Computed values

cubic MgCa₃F₈ (space group Pm-3m, cubic); rSCAN (remark: doubtful: it includes the strain energy of another functional's geometry); mixing enthalpy with respect to Fm-3m CaF₂ and Fm-3m MgF₂: 31.33 meV per atom